{"compound": "CaSnSe2", "space_group": "P4/mmm", "method": "r2SCAN+rVV10", "EFG V_zz (Sn) [×10²¹ V/m²]": 0.63, "asymmetry parameter of the electric field gradient at Sn": 0.00}
{"compound": "SrCaLa2Pt", "space_group": "P4/mmm", "method": "r2SCAN", "asymmetry parameter of the electric field gradient at La": 0.27}